First-principles data

When Y$_4$LiSe$_5$ (I4/m) is calculated with r2SCAN, the nearest-neighbour Li–Se distance is 2.79 Å and the nearest-neighbour Y–Se distance is 2.84 Å.
We ran r2SCAN on AlZrFe$_2$ (Fm-3m) and found that its N_3d(E$_F$) of Fe in states/(eV·Fe atom) is 1.46, its N_4d(E$_F$) of Zr in states/(eV·Zr atom) is 0.51 and its N_3p(E$_F$) of Al in states/(eV·Al atom) is 0.19.